Co (cobalt) (Fm-3m), atomic carbon adsorbed on the (111) surface, unreconstructed stepped (332), B-step geometry (close-packed, triangular microfacet), terraces of 11.3 Å, C adsorbed at the step at one per 7.3 Å, bonded Co: 1 at the step foot, 2 on the terrace, 2 at the step edge | DFT-PBEsol | magnetic moment of C 0.1 μB